r2SCAN+rVV10 gives one Ar atom on free-standing monolayer 1H-MoS2 with a vacancy of one Mo and three of its S neighbours (cut from the upper face) (in its physisorption well on the way out below) (remark: the defect has reconstructed, with an atom moved to another site) a calculated gap between the highest occupied and lowest unoccupied states at Γ for a sheet supercell of 77 atoms of 0.99 eV.
r2SCAN+rVV10 predicts that one Se atom on free-standing monolayer h-BN with an O-substituted single B vacancy (its 3 rim atoms replaced by O) (at its landing site) has a calculated gap between the highest occupied and lowest unoccupied states at Γ for a sheet supercell of 71 atoms of 2.72 eV.
HSE06-D3(BJ) on r2SCAN+rVV10 geometries predicts that one HF molecule on free-standing monolayer h-BN with a triangular 16-atom hole (ten B and six N) whose 12 rim atoms are replaced by O (weakly bound in the physisorption well above the upper face, relaxed defect asymmetric between its faces) has a calculated gap between the highest occupied and lowest unoccupied states at Γ for a sheet supercell of 112 atoms of 6.08 eV.